First-principles data

## Zn3Mo2O9 (P21/m)
r2SCAN shifted to the HSE06 gap results
threshold energy for direct absorption of 1 per micrometer: 4.58 eV
calculated E_onset − E_g: 0.09 eV
threshold energy for direct absorption of 10 per micrometer: 5.17 eV
linear absorption coefficient (direct transitions, 589 nm): 0.00 per μm
theoretical maximum power conversion efficiency of a 0.5 μm thick solar cell from direct absorption: 0.0 %

## tetragonal Mg5Cu (P4/mmm)
r2SCAN results
bulk elastic modulus: 46 GPa